wurtzite AlN with Ca on 8.33% of the cation sites and Ta on 4.17% of the cation sites, stress-free, one quasi-random Al42Ca4Ta2N48 cell, lowest unconstrained path found for polarization reversal in 48 formula units / HSE06 on r²SCAN+rVV10 geometries / computed band gap (at the transition state): 3.34 eV
4H-carborundum, point defect Mg_{Si}, 4H, q = 0, S = 1, Si(k) site, approx. Cs point group / HSE06 / net spin on all the C atoms: 1.85 electrons / net spin on all the Mg atoms: 0.10 electrons / net spin on all the Si atoms: 0.05 electrons
the gas-phase dissociative electron attachment e⁻ + GeH2Me → GeHMe + H⁻ / r²SCAN-D4//ωB97X-D3(BJ) (remark: not checked against measurements) / thermochemical threshold energy at 0 K: 1.85 eV
clean W(110) vs. SiOCH modelled as methylated a-SiO2 with 2.8 Si-CH3/nm² and 1.4 OH/nm², initial uptake of bis(ethylcyclopentadienyl)ruthenium after the inhibitor 3-hexyne (100 Pa; a full layer wherever it stays), partial pressure of the precursor: 10 Pa / transition-state theory on r²SCAN+rVV10 (no better than guessing on published processes) (remark: this method missed its lab check on sticking probabilities; first steps on ideal surfaces, not a film's selectivity; one patch of a glass that a learned potential made; the slab may have a lower form; this approach missed its lab check on selectivity; uptake on SiOCH may be too high; uptake on W(110) is rough) / log10 of the uptake rate on W(110) over that on SiOCH (250 °C): 3.6 / log10 of the uptake rate on W(110) over that on SiOCH (350 °C): 2.1
alpha-quartz SiO2 (P3221), Mg on Si's site next to Sn on Si's site, net spin 1 μB at charge -1 and 0 μB at charge -2, in a metastable form at charge -2 / HISS (remark: such values missed their lab check) / vertical emission energy if radiative (electron capture at charge -1): 3.18 eV / vertical photoionization energy (electron release from charge -2): 6.37 eV / vertical emission energy if radiative (hole capture at charge -2): 2.60 eV / vertical photoionization energy (hole release from charge -1): 5.79 eV
TS of the oxidative addition CuCl(g) + SiH2Cl2(g) → Cu(SiH2Cl)Cl2(g), on the triplet surface / ωB97X-D3(BJ) / Si-Cl distance (breaking bond): 2.15 Å / Si-Cl Mayer bond order (breaking bond): 0.88 / Cu-Si distance (forming bond): 2.70 Å / Cu-Si Mayer bond order (forming bond): 0.43 / Cu-Cl distance (forming bond): 2.42 Å / Cu-Cl Mayer bond order (forming bond): 0.40
adsorbed SiBr4 on hydroxylated anatase-TiO2(001), 4.7 terminal OH/nm², undissociated, 0.78 molecules/nm² / RPBE-D3//r²SCAN+rVV10 (remark: not checked against measurements; the real surface's reconstruction is left out) / adsorption energy (negative if bound): -0.20 eV
aqueous cleavage of the Si-O bond of SiH-O at a corner of the cage Si4O6, whose other corners bear H (a cluster model of hydrogen silsesquioxane) by water, 3 additional explicit water molecules, pure water, associative mechanism / B3LYP-D4/C-PCM (remark: this method missed its lab check) / Gibbs energy rise at 25 °C (between the two points that set ωB97M-V's barrier): 45.4 kJ/mol
CaTiO3 in its perovskite form, (001) film clamped to the lattice of SrRuO3, space group Pmn21, pseudocubic axes a ≤ b / r²SCAN+rVV10 (remark: this method missed its lab check; the cell is polar, so this may be a frozen ferroelectric's response; r2SCAN+rVV10 missed a lab check of how strain shifts anatase's soft mode) / soft-mode frequency along a: 134 cm-1 / soft-mode frequency along b: 134 cm-1 / soft-mode frequency along c: 154 cm-1 / soft-mode share of the ionic permittivity along a: 0.14 / soft-mode share of the ionic permittivity along b: 0.14 / soft-mode share of the ionic permittivity along c: 0.13
H interstitial near the SiO2–Si(110) interface, depth 1.5 Å in Si (interface 1), bonded to 2 Si in charge state +1 and to 1 Si in charge state -1 / HSE06 (remark: one site in one model; its depth differs with its charge; this method missed its lab check) / effective correlation energy U (charge 0): -0.59 eV
Pca2_1 ZrO2 (001) slab in vacuum (2 cation layers), [001] polar axis, fluorine replacing oxygen 2 for 1, 2 O replaced per 27 Å² on each face, face polarity from the unrelaxed cut / r²SCAN on r²SCAN+rVV10 geometries (remark: not checked against measurements) / energy of the crystal that it was cut from relative to the bulk monoclinic (P21/c) phase: 50.0 meV per cation
amorphous In-Ga-Zn oxide (In:Ga:Zn = 1:2:1), O atom (bonded to 2 In and 1 Ga; 2.76 Å from the defect) at an O vacancy holding two H (charge 0; as two H on metals; the missing O was bonded to 3 In; nearest metals In at 2.1 Å, In at 2.1 Å, In at 2.1 Å, Ga at 3.2 Å and Zn at 3.7 Å) / r2SCAN (remark: not checked against measurements; a learned potential made the glass; with the core hole its sign may differ) / initial-state O 1s binding-energy shift (relative to its element's mean in the defect-free film): -0.39 eV / initial-state O 1s binding-energy shift (relative to the same atom without the defect): 0.17 eV
Mo(110) (clean surface), ordered monolayer of the thiol C11H22S (R-SH → RS* + ½ H2, R = undec-10-enyl) / BEEF-vdW on rev-vdW-DF2 geometries (remark: this kind of calculation missed its lab check) / packing density with the lowest energy per molecule (out of 3.58, 4.09 and 4.77): 3.58 molecules/nm²
trigonal Te (P3121), interstitial Zn / HSE06 (remark: an unsure finite-size correction; a lower state may be missing; spin-orbit coupling matters here, and is left out; this method missed its lab check) / transition level above valence band (+2/0): 0.36 eV / transition level below conduction band (+2/0): 0.37 eV
Si4O5N2 in non-crystalline form, one Ar atom, closest guest–host pair Ar···O at 2.62 Å, in one cell's bottleneck, bounded by a ring of 6 Si, 3 N and 3 O and centred 2.01 Å from the nearest atom of the glass without the guest / r²SCAN+rVV10 (remark: not checked against measurements; a learned potential made the glass) / barrier to permeation (highest point of the easiest path through the glass, relative to the free gas): 1.71 eV / barrier to diffusion (highest point of the easiest path through the glass, relative to the lowest site): 1.99 eV / zero-point correction to the barrier to permeation: 0.03 eV
(31-43) boundary between twin-related grains of close-packed hexagonal Hf / PBEsol + Landauer transport (remark: the same calculation in r2SCAN missed its lab check; may depend on the cell's size) / specific resistance: 3.07 fΩ m² / mean electron reflection probability: 62.0 % / Landauer conductance per area: 0.2023 ×10¹⁵ S/m²